Computed values

formula; system; theory; remark; shortest interfacial Mo–Si bond, adsorbate Mo to surface Si [Å]; shortest Mo(adsorbate)–Mo(surface) bond length [Å]; Mo–Br bond distance in the adsorbate [Å]
MoBr_ad on the Si termination of tetragonal MoSi₂(112) already bearing O adatoms at an areal density of 12.1 nm⁻²; A = 1.24 nm²; rev-vdW-DF2; "the surface itself rearranges; the layer rearranges into a higher form than its reference, and a lower one may exist; the layer has a lower arrangement that the search missed; may include a further rebuilding of the surface"; 2.49; 2.60; 2.46